Calculated properties

At the ωB97M(2)//PBE0-D3(BJ) level, the gas-phase reaction SiH2I2 + NH3 → SiHI2(NH2) + H2 shows a ΔH_298K for the reaction of -51.0 kJ/mol.

According to CCSD(T)//PBE0-D3(BJ), the gas-phase reaction SiH3I → SiH3 + I (remark: not checked against measurements) has a ΔH_298K of reaction of 303.2 kJ/mol.